Computed values

## SrAg5In (I-4m2, #119)
HSE06 hybrid DFT results
calculated energy band gap: 0.00 eV

## Sc3AgAl2 (P4/mmm, #123)
HSE06 hybrid DFT results
lowest zone-centre optic mode frequency (negative when imaginary): 88.96 1/cm

## RbKCa2Sb2 (P4mm, #99)
r2SCAN meta-GGA results
ΔH_f: -0.99 eV/atom

## InSbO3 (R3m, #160)
HSE06+BSE results
E_b^exc of the direct-exciton ground state: 0.365 eV
refractive index at λ = 589 nm from the Bethe–Salpeter equation: 2.199

## ilmenite-type magnesium metasilicate, applied [11-20]–[0001] shear of +2.25%
DFT (PBEsol) results
lowest zone-centre optic mode frequency (negative when imaginary): 276.9 1/cm

## Ta2NbC3 (Amm2, #38)
HSE06 hybrid DFT results
calculated energy band gap: 0.00 eV

## SrPt2As2 (I4/mmm, #139)
DFT-LDA results
average DOS within approximately ±0.2 eV of the Fermi level: 0.431 states/eV per atom

## As4SOSe4 (Cm, #8)
rVV10 results
remark: doubtful
hole effective mass (harmonic mean over directions): 0.335 m_e